DFT results

We ran r²SCAN ΔSCF on r²SCAN+rVV10 geometries on a surface O atom (bonded to Si, and to W of the adsorbate; 0.3 Å below the adsorbate-free surface's top heavy atom) beside the adsorbed product of the step O-WCl4* + BEt3 → O-WEtCl3* + BEt2Cl (earlier: WCl5 binds at O-H and loses Cl as HCl) on α-cristobalite SiO2(101) with 4.9 single silanols per nm² (coverage 0.61 per nm²) (remark: its lab check passed, but had no case like this; the product may have lower forms) and found that its BE(O 1s) relative to E_vac of the surface prior to adsorption (single-line experimental calibration) is 538.03 eV, its O 1s binding energy shift relative to the substrate peak is 0.06 eV, its initial-state contribution to the O 1s core-level shift relative to the substrate peak is 1.18 eV and its relaxation contribution to the O 1s chemical shift with respect to the substrate peak is -1.12 eV.